{"formula": "hydroxylated (-111) surface of monoclinic ZrO2 with 4.5 bridging OH groups per nm²", "case": "surface Zr atom (bonded to 6 O, and to S of the adsorbate; 1.6 Å below the adsorbate-free surface's top heavy atom) beside intact adsorbed H2S, surface coverage 0.75 nm⁻²", "xc": "r2SCAN ΔSCF on r2SCAN+rVV10 geometries", "remark": "its lab check passed, but had no case like this; its calibration, in a metal, may not carry over; at best metastable, as a reacted form is lower; less sure for a transition metal in a compound", "core-level Zr 3d5/2 binding energy (from the vacuum level of the adsorbate-free surface, calibrated to one measured line) [eV]": 185.86}